DFT results

At the SevenNet-0+D3(BJ) (machine-learned potential) level, tetragonal BaTiO3 (space group P4mm) (+1.2% uniaxial strain along [001]) shows a frequency of the lowest Γ-point optical mode (negative values denote imaginary frequencies) of -52.99 cm⁻¹.

According to PET-OMAD-S (machine-learned potential), AgInSn2 (space group No. 12) (remark: doubtful) has a frequency of the lowest Γ-point optical mode (negative values denote imaginary frequencies) of 21.31 cm⁻¹.

At the SevenNet-l3i5 (machine-learned potential) level, PbGeSiO6 (space group P2) shows a frequency of the lowest Γ-point optical mode (negative values denote imaginary frequencies) of -108.5 cm⁻¹.

At the MACE-MPA-0 (machine-learned potential) level, TaSbSe5 (space group No. 107) shows a frequency of the lowest Γ-point optical mode (negative values denote imaginary frequencies) of -40.42 cm⁻¹.